Computed values

Crystal, Case, Method, "Distance from the Zr atom to its nearest neighbour, O (charge +2) [Å]", Displacement of the Zr atom from the lattice site (charge +2) [Å]
rhombohedral BaTiO₃, zirconium substitutional on barium (ZrBa), r2SCAN, 2.06, 0.81